According to r2SCAN, an In atom (neighbours O at 2.05, 2.09, 2.19 and 2.20 Å; nearest metal Zn at 3.05 Å; 4.39 Å from the defect) at an O vacancy (charge +1; the missing O was bonded to 2 In, 1 Ga and 1 Zn; nearest metals Zn at 2.2 Å, In at 2.2 Å, In at 2.4 Å, Ga at 2.8 Å and Zn at 3.2 Å) in amorphous InGaZnO4 (remark: not checked against measurements; a learned potential made the glass; it may ionize in a larger cell; this method's Ga and In couplings were 30 to 70% too small in two measured radicals; the isotropic part lacks core polarization; this form is never the stable one in HSE06) has an isotropic ¹¹⁵In hyperfine coupling of 153 MHz, a principal ¹¹⁵In hyperfine value (smallest in size) of 150 MHz, a principal ¹¹⁵In hyperfine value (middle in size) of 151 MHz and a principal ¹¹⁵In hyperfine value (largest in size) of 159 MHz.